Q: What does PBEsol + Landauer transport give for C at the Σ9 (114)[1-10] symmetric tilt grain boundary in bcc Mo (interstitial site, solute coverage 2.37 atoms/nm²) (remark: the same calculation in r2SCAN missed its lab check on pure metals' clean boundaries)?
A: The ΔγGB (specific resistance change from the clean GB) is 0.079 fΩ m², the area-specific resistance is 0.921 fΩ m², the ⟨R⟩, average electron reflection probability is 53.8 % and the Landauer conductance per unit area is 0.5849 ×10¹⁵ S/m².

Q: What does PBEsol + Landauer transport give for S at the Σ17 (410)[001] symmetric tilt grain boundary in fcc Cu (sitting substitutionally on Cu positions, solute excess counted as 3.79 solute atoms per nm²) (remark: the same calculation in r2SCAN missed its lab check on pure metals' clean boundaries; may not be converged)?
A: The ΔγGB (specific resistance change from the clean GB) is 0.474 fΩ m², the area-specific resistance is 0.602 fΩ m², the ⟨R⟩, average electron reflection probability is 40.7 % and the Landauer conductance per unit area is 0.6757 ×10¹⁵ S/m².